Within r2SCAN, vacancy-mediated migration of vanadium in orthorhombic iridium monosilicide (IrSi) [Pnma] (Ir-site species + V_Ir pair, cell setting with b < a < c) is found to have a Bader charge on V at the saddle point of 1.09 e, a transition-state vanadium magnetic moment of 1.20 μ_B, a transition-state relaxation volume of 1.3 Å^3, a shortest V-Si interatomic distance at the saddle point of 2.46 angstrom and a shortest V-Ir interatomic distance at the saddle point of 2.79 angstrom.